hcp magnesium [P6_3/mmc] was studied in PBE+D3 (remark: doubtful), where its average Fermi velocity equals 9.174 10⁵ m/s. CsCl-type FeCo was studied in AM05 (remark: doubtful), where its average Fermi velocity equals 3.247 10⁵ m/s. Within LDA, B2 AlSc (with the lattice vectors of ScPt) (remark: doubtful) is found to have an average Fermi velocity of 4.359 10⁵ m/s. Within AM05, Bi3Ge [Cm] (with the lattice vectors of Bi3Sb) (remark: doubtful) is found to have an average Fermi velocity of 6.733 10⁵ m/s. Within LDA (VWN), Hg3Na [Pm-3m] (remark: doubtful) is found to have an average Fermi velocity of 9.727 10⁵ m/s. alpha-MnTe [P63/mmc] (-1% biaxial strain in the (0001) plane) was studied in PBEsol, where its average Fermi velocity equals 3.012 10⁵ m/s and its largest local magnetic moment (spin contribution) equals 3.874 Bohr magnetons. Experiment gives unstrained MnTe (NiAs type, P63/mmc) an ordered moment of 5 μB (for Mn). Within LDA, InCd [P-6m2] (remark: doubtful) is found to have an average Fermi velocity of 13.63 10⁵ m/s. Bi3Na [Pm-3m] was studied in PBE (remark: doubtful), where its average Fermi velocity equals 8.389 10⁵ m/s. Within PBE, Pd2AgCu [Fm-3m] is found to have an average Fermi velocity of 3.437 10⁵ m/s. Within optB88-vdW, 1T-germanium diselenide [P-3m1] (with the lattice vectors of SnSe2) is found to have an average Fermi velocity of 3.195 10⁵ m/s. BiAgAu2 [P-6m2] (with the lattice vectors of Au2AgSn) was studied in PBEsol (remark: doubtful), where its average Fermi velocity equals 8.821 10⁵ m/s. Within PBEsol, L12 Cu3Pd [Pm-3m] (remark: doubtful) is found to have an average Fermi velocity of 6.226 10⁵ m/s.